According to r2SCAN+rVV10, Ti2SnO5 (P-3) has a heat of formation of -2.86 eV per atom.
At the DFT-r2SCAN level, In<sub>5</sub>V<sub>3</sub>Sr (P6/mmm) shows a heat of formation of -0.12 eV per atom.
According to DFT-r2SCAN, Ru<sub>2</sub>CuBa<sub>3</sub>O<sub>9</sub> (Cmcm) has a heat of formation of -2.00 eV per atom.
At the DFT-r2SCAN level, ZrGe<sub>3</sub> (I4/mmm) shows a heat of formation of -0.20 eV per atom.
According to r2SCAN+U, Ga<sub>2</sub>PtCoO<sub>6</sub> (Pbcn) has a heat of formation of -1.56 eV per atom.
At the DFT-r2SCAN level, NiCrSi<sub>2</sub> (P2<sub>1</sub>) shows a heat of formation of -0.29 eV per atom.
At the DFT-PBEsol level, Al<sub>7</sub>CrNb<sub>16</sub>C<sub>8</sub> (P-6m2) shows a heat of formation of -0.51 eV per atom.
According to DFT-r2SCAN, TiSr<sub>2</sub>SiO<sub>6</sub> (Fm-3m) has a heat of formation of -3.28 eV per atom.
According to r2SCAN+rVV10, P<sub>12</sub>O<sub>25</sub> (P2<sub>1</sub>/m) has a heat of formation of -2.02 eV per atom.
According to DFT-r2SCAN, RuS2 (Pnnm) has a heat of formation of -0.67 eV per atom. Measurements on RuS2 (Pa-3) find a formation enthalpy of -47 kcal/mol, or -0.679 eV/atom (298 K).
According to r2SCAN+rVV10, MoHgSe<sub>2</sub> (R3m) has a heat of formation of -0.55 eV per atom.
According to r2SCAN+rVV10, Ni<sub>3</sub>WP<sub>5</sub> (P4/mmm) has a heat of formation of -0.15 eV per atom.
At the DFT-r2SCAN level, IrOs<sub>4</sub>ReSc<sub>2</sub>B<sub>2</sub> (P4/mbm) shows a heat of formation of -0.52 eV per atom.
At the DFT-r2SCAN level, Ga<sub>3</sub>Fe<sub>4</sub>Mn (I4/mmm) shows a heat of formation of -0.08 eV per atom.
According to r2SCAN+rVV10, AlC (R-3m) has a heat of formation of -0.09 eV per atom.
According to r2SCAN+rVV10, Bi<sub>2</sub>PbAg<sub>2</sub>Ba<sub>2</sub>Te<sub>4</sub> (P-3m1) has a heat of formation of -0.82 eV per atom.